Computed values

Within optB88-vdW//rev-vdW-DF2, CH<sub>2</sub>NH<sub>2</sub>(ads) → CHNH<sub>2</sub>(ads) + H(ads) on Si-terminated NbSi<sub>2</sub>(10-12) (remark: not checked against measurements; the surface itself rearranges) is found to have a surface reaction energy ΔE, each adsorbate in its own cell of 0.23 eV.

Within PBEsol ΔSCF on r²SCAN+rVV10 geometries, an F atom (bonded to C, and to Hf of the surface) of intact adsorbed CHF3 on hydroxylated monoclinic HfO2(-111), with 2.3 terminal OH and 2.3 bridging OH per nm² (coverage 0.76 per nm²) (remark: its lab check passed, but had no case like this) is found to have a F 1s BE (vs. E<sub>vac</sub> of the adsorbate-free surface, one-point calibration to experiment) of 693.26 eV.

Within rev-vdW-DF2, MoCl<sub>4</sub> adsorbed on Mo(110) already carrying 3.6 C<sub>2</sub>H<sub>5</sub> adsorbates per square nanometre (1.12 nm² of surface per periodic cell) (remark: this method missed its lab check on clean surfaces; it may split as it lands) is found to have a surface binding energy of the adsorbate, E<sub>b</sub> (negative if bound) of -4.67 eV.

Within DFT-HSE06, F_Se point defect in suspended monolayer 1T-SnSe<sub>2</sub> (remark: a shallow level, mostly set by the cell's size; depends on the cell's size; such values missed their lab check) is found to have a transition level ε(+/0) measured from the VBM of 1.15 eV, a transition level ε(+/0) measured down from the CBM of 0.37 eV and an absolute (+1/0) transition level (vacuum level = 0) of -5.43 eV.

La-doped rutile TiO<sub>2</sub> with 2 La replacing Ti and 1 O vacancy per 16 formula units (lowest-energy configuration in the search, zero-stress geometry, symmetry P1, a ≤ b along the parent rutile axes) was studied in DFT-PBEsol (remark: the same calculation in r2SCAN+rVV10 missed its lab check; the rutile cell is partly reconstructed; the rutile cell can't hold a distortion that may lower it; undoped rutile TiO2 comes out much too soft), where its soft-mode frequency ω<sub>s</sub> in the a direction equals 44 cm-1, its b-axis soft-mode frequency equals 21 cm-1, its soft-mode frequency ω<sub>s</sub> in the c direction equals 79 cm-1, its soft-mode fraction of the ionic dielectric tensor component ε<sub>ion</sub>,aa equals 0.19, its soft-mode dielectric strength normalised to the sum over all polar phonons (E ∥ b) equals 0.16 and its proportion of the ionic dielectric response along c arising from the soft phonon equals 0.14.

Hf(N(CH3)2)4(NH) adsorbed on Hf/N-terminated HfN(100) was studied in r²SCAN+rVV10//rev-vdW-DF2 (remark: the same calculation in rev-vdW-DF2 missed its lab check; the program warned about an electronic state), where its formation energy relative to Hf(s), CH<sub>4</sub>(g), NH<sub>3</sub>(g) and H<sub>2</sub>(g) equals 0.48 eV.

Within r²SCAN+rVV10, the reaction Mg* + GaCl3(g) → [1 Ga in Mg's place, with 1 Cl adsorbed]* + MgCl2(g) at a top Mg atom (originally bonded to 5 O) on unpassivated MgO(100) surface (simulation cell with a 1.41 nm² cross-section parallel to the surface) (remark: not checked against measurements) is found to have a ΔE<sub>conv</sub> of 0.36 eV.

Sc-substituted AlN in the layered hexagonal phase, kept flat, with Sc at 33.3% cation-site occupancy (on a wurtzite-phase (0001) template at +1% epitaxial strain, single quasirandom Al<sub>32</sub>Sc<sub>16</sub>N<sub>48</sub> supercell) was studied in DFT-PBEsol (remark: not checked against measurements), where its energy relative to the wz film equals 126.7 meV per formula unit.

HF-induced Si–Cl bond rupture in SiCl<sub>2</sub>(OH)-Cl in aqueous media (3 additional explicit water molecules, 1 M etchant, associative mechanism) was studied in LC-ωPBE-D3(BJ)/SMD//B3LYP-D4 (remark: this method missed its lab check; the change with temperature is unreliable), where its log10 of the Eyring rate constant per bond (s⁻¹) at 80 °C and 1 M etchant equals 4.1.

Within B2GP-PLYP-D3(BJ)//ωB97X-D3(BJ), the gas-phase dissociative electron attachment e⁻ + Ru(CO)(N2) → Ru(CO)⁻ + N2 (remark: not checked against measurements; spin-contaminated) is found to have a thermochemical threshold at 0 K of -0.16 eV.

Within ωB97M-V/SMD//B3LYP-D4, the second intermediate in the aqueous cleavage of the Si-Ge bond of SiH(SiH3)2-GeH3 (a cluster model of SiGe) by F⁻ (3 further explicit waters, etchant at 1 mol/L, associative path; at this point: with the bond broken and a new group on the center) is found to have a Si-Ge Wiberg bond order (bond to the leaving group) of 0.08, an IAO atomic charge at the Si centre of 0.65 e, an IAO charge on the leaving Ge of -0.29 e and a bond order (Wiberg) of the new Si–F linkage of 0.51.

Within ωB97X-D3(BJ), gaseous CF3CH2I (name: 1,1,1-trifluoro-2-iodoethane) is found to have a net charge on each F atom from Hirshfeld population analysis of -0.08 e, a partial charge (Hirshfeld) of the C not bound to any H of 0.20 e, a Hirshfeld group charge of CH<sub>2</sub> of 0.02 e and a Hirshfeld charge of the iodine atom of 0.03 e.

A free-standing 1.53 nm diameter [110] nanowire of IrAl (Pm-3m) (58 atoms per repeat, as Al29Ir29) was studied in DFT-r2SCAN (remark: magnetic here, unlike the bulk, perhaps spuriously; functionals differ widely on its moments; its moments gain little, and may vanish with more k-points), where its largest atomic moment, m<sub>max</sub> equals 0.40 Bohr magnetons, its algebraically smallest magnetic moment on any atom (largest moment defined as positive) equals -0.01 Bohr magnetons and its summed site magnetic moments Σm_i per 58-atom cell equals 1.70 Bohr magnetons.

Within rev-vdW-DF2//r²SCAN+rVV10, the etch step (*O)3Si(OH) + HF(g) → (*O)2SiF(OH) + *OH (HF breaking the Si-O back bond) on amorphous SiO2 with 4.1 OH per nm² (at a site where one Si atom starts bonded to O at 1.59, O at 1.61, O at 1.64, O at 1.65 Å, 1.45 nm² cell) (remark: not checked against measurements; one patch of a glass that a learned potential made; one site of one small amorphous model; the surface is metastable, as it has a lower form) is found to have a ΔE<sub>ads</sub> before reaction (negative if bound) of -0.70 eV, an energy of reaction, separated reactants to product of -0.08 eV and a lowest reaction energy found among the sites, separated reactants to product of -1.34 eV.

An inhibitor layer of butanethiol (bound by BuSH + OH* → C4H9S* + H2O) on disordered RuO2 layer on Ru(0001), with 3.8 OH per nm² (a model of ruthenium's native oxide) (1.57 nm² cell) was studied in rev-vdW-DF2//r²SCAN+rVV10 (remark: r2SCAN+rVV10 missed its lab check on layers' densities and losses; its electronic state is in doubt; one patch of a glass that a learned potential made; sensitive to the site), where its reaction energy per newly adsorbed molecule as the surface density rises from 0 to 0.6 molecules/nm² equals -1.51 eV, its reaction energy per newly adsorbed molecule as the surface density rises from 0.6 to 1.3 molecules/nm² equals -1.42 eV, its reaction energy per newly adsorbed molecule as the surface density rises from 1.3 to 1.9 molecules/nm² equals -1.33 eV, its reaction energy per newly adsorbed molecule as the surface density rises from 1.9 to 2.5 molecules/nm² equals -0.94 eV, its reaction energy per newly adsorbed molecule as the surface density rises from 2.5 to 3.2 molecules/nm² equals -1.19 eV and its reaction energy per newly adsorbed molecule as the surface density rises from 3.2 to 3.8 molecules/nm² equals -0.89 eV.

Within HSE06 on r²SCAN+rVV10 geometries, La-doped m-ZrO<sub>2</sub> (space group P21/c), 6.25 cat.% La, with 1.56% compensating and 1.56% uncompensated vacancies on the O sites (zero stress, one Zr<sub>30</sub>La<sub>2</sub>O<sub>62</sub> special quasirandom structure (SQS)) (remark: not checked against measurements) is found to have a ΔE vs. Pca2_1 of -34.4 meV per formula unit.

Within r²SCAN on r²SCAN+rVV10 geometries, 2H-MoS<sub>2</sub> (space group P63/mmc) with Ta replacing 2% of the Mo atoms (3.7×10²⁰ cm⁻³) (layered bulk, ordered array of neutral dopants, undoped r2SCAN+rVV10 cell) (remark: the same calculation in HSE06 missed its lab check) is found to have a spin-orbit-induced change in the Drude effective mass of the dopant-free host with the same number of holes in rigid bands of 0.0 %.

Within rev-vdW-DF2, Si<sub>2</sub>H<sub>6</sub>* decomposition to SiH<sub>3</sub>SiH<sub>2</sub>* + H* over Ni/Si-terminated NiSi(111) with 2.6 atoms/nm² of predeposited silicon (1.16 nm² of surface per periodic cell) (remark: this method missed its lab check on clean surfaces' barriers; it binds differently on the clean surface; the clean surface's value is doubtful) is found to have a TS energy shift, covered minus clean surface, gas-referenced of 0.32 eV.

An O atom (bonded to 3 In; 2.94 Å from the defect) at an O vacancy (charge +2; the missing O was bonded to 3 In; nearest metals In at 2.3 Å, In at 2.5 Å, In at 3.0 Å, In at 3.2 Å and In at 3.5 Å) in amorphous In-Ga-Zn oxide (In:Ga:Zn = 10:1:1) was studied in LAK on r²SCAN geometries (remark: such values missed their lab check; a learned potential made the glass), where its oxygen-17 quadrupolar coupling C_Q equals 4.83 MHz.

Within rev-vdW-DF2, the reaction of adsorbed cyclo[CH<sub>2</sub>CH<sub>2</sub>CHCHCH<sub>2</sub>CHCHCH] with adsorbed O to adsorbed cyclo[CCH<sub>2</sub>CH<sub>2</sub>CHCHCH<sub>2</sub>CHCH] and OH on Rh(211) (remark: not checked against measurements) is found to have a surface reaction energy ΔE, each adsorbate in its own cell of -0.40 eV.

Within r²SCAN + T-matrix and Boltzmann transport, a substitutional Nb atom in diamond (C) (defect conc. 1E20/cm3, q = -1, 2 unpaired e⁻, excl. free-carrier scattering) (remark: this method missed its lab check on dopants that give free carriers; leaves out scattering by the defect's spin or reorientation) is found to have a mean rate of pure mass-difference scattering of phonons by defects at 4 THz of 3.0 ns⁻¹, a mean rate of pure mass-difference scattering of phonons by defects at 6 THz of 35 ns⁻¹, a mean rate of pure mass-difference scattering of phonons by defects at 8 THz of 520 ns⁻¹, a mean rate of pure mass-difference scattering of phonons by defects at 12 THz of 150 ns⁻¹, a mean rate of pure mass-difference scattering of phonons by defects at 16 THz of 66 ns⁻¹ and a mean rate of pure mass-difference scattering of phonons by defects at 24 THz of 76 ns⁻¹.

Within ωB97M-V//ωB97X-D3(BJ), the gas-phase dissociation GeMe3(CH2tBu) → GeMe2(CH2tBu) + CH3 (remark: not checked against measurements) is found to have a D_0 of 3.39 eV.

Within r²SCAN+rVV10, the etch step *Cu + *Br → CuBr(g) (the Cu is an adatom, and takes Br from the terrace) on Cu(111) with 1.1×10¹⁴ cm⁻² Br adsorbed on the terrace (simulation cell with a 0.88 nm² cross-section parallel to the surface) is found to have a Bader charge of the reacting Br atom in the activated complex of -0.48 e.

Within RPBE at r²SCAN's lattice, a defect pair of a B-on-Si substitution and a N-site vacancy in β-Si<sub>3</sub>N<sub>4</sub> (charge +2, Cs symmetry, local vibrational mode: the only one, mainly a stretch of N-B) (remark: may lie within the host's longitudinal optical band) is found to have a harmonic wavenumber of 1178 cm-1.

gaseous Fe(PF3)⁻ (anion of: (trifluorophosphine)iron) was studied in ωB97M-V//ωB97X-D3(BJ), where its multiplicity of the most stable spin state equals 4.

Within PBEsol ΔSCF on HSE06 geometries, an N atom (bonded to 3 Si at 1.69 to 1.78 Å; 2.9 Å from the defect's centre; 6.5 Å into the amorphous Si3N4 from the interface) at an N vacancy (charge -1; 4.6 Å into the amorphous Si3N4 from the interface) in a stack of SiO<sub>2</sub>-on-Si<sub>3</sub>N<sub>4</sub> structure (remark: atoms' shifts narrowly missed their lab check; one small model of the interface) is found to have a defect-induced shift in the N 1s binding energy of the same atom of -0.39 eV, an initial-state part of the defect-induced N 1s BE shift (same atom, with vs. without the defect) of -0.27 eV and a screening part of the defect-induced N 1s core-level shift (same atom, with vs. without the defect) of -0.12 eV.

A Ga atom (bonded to 5 O; 3.44 Å from the defect) at interstitial H (charge -1; as H on metal; nearest metals Zn at 1.6 Å, Zn at 1.7 Å, Ga at 2.8 Å, Zn at 3.3 Å and Ga at 3.3 Å) in a-InGaZnO (In:Ga:Zn = 2:1:2) was studied in DFT-r2SCAN (remark: not checked against measurements; a learned potential made the glass; usually not the lowest form at this charge; without the cell's charged background, about 0.2 eV higher per unit of positive charge; with the core hole its sign may differ), where its initial-state ΔBE(Ga 1s) vs. the Ga mean in the defect-free film equals -0.09 eV and its initial-state ΔBE(Ga 1s) vs. the same atom without the defect equals -0.01 eV.

Within DFT-r2SCAN, Ir (Fm-3m) (fully relaxed (111)[11-2] shear deformation) is found to have a volumetric strain at a shear strain of 1.4% of 0.0 %, a volumetric strain at a shear strain of 3.5% of 0.1 %, a volumetric strain at a shear strain of 7% of 0.3 % and a volumetric strain at a shear strain of 10.5% of 0.6 %.

Within rev-vdW-DF2, SiIOC(CH<sub>3</sub>)(CHC(CH<sub>3</sub>)(O)) on the Co/Si-terminated CoSi<sub>2</sub>(110) surface (remark: this method missed its lab check) is found to have a formation energy, gas references CH<sub>4</sub>, H<sub>2</sub>O, SiH<sub>4</sub>, HI and H<sub>2</sub> of 1.97 eV.

Within HSE06 on r²SCAN geometries, an O atom (bonded to 2 Ga and 2 Zn; 2.64 Å from the defect) at interstitial H (charge -1; as H on metal; nearest metals Zn at 1.6 Å, Ga at 1.9 Å, Zn at 2.3 Å, Ga at 2.8 Å and Ga at 3.0 Å) in amorphous In-Ga-Zn oxide (In:Ga:Zn = 2:3:1) (remark: such values missed their lab check; a learned potential made the glass; usually not the lowest form at this charge; the sign means little, as η is near 1) is found to have an oxygen-17 quadrupolar coupling C_Q of -1.52 MHz.

Within transition-state theory on r²SCAN+rVV10, the reaction C5HF6O2* + H2 → Hhfac + H* at a full inhibitor layer of hexafluoroacetylacetone (enol) (bound by Hhfac → C5HO2F6* + ½ H2; 2.5 per nm²) on clean Ru(0001) surface (in-plane cell area 1.57 nm², pressure of the gas 10 Pa) (remark: this method missed its lab check on layers' densities and losses; the adsorbed molecule has a nearly broken bond; with estimated vibrations) is found to have a base-10 logarithm of the Arrhenius A factor for reaction from the adsorbed precursor state in s⁻¹ at 250 °C of 12.9 and a log10 of the first-order rate constant for reaction of the adsorbed species, in s⁻¹, at 250 °C of 8.6.

An In-on-Nb substitution in ferroelectric LiNbO<sub>3</sub> was studied in r²SCAN with HSE06 band edges (remark: the carriers may be the host's own; a charge may not be stable; a further charge may be stable), where its highest stable defect charge state equals 4 e.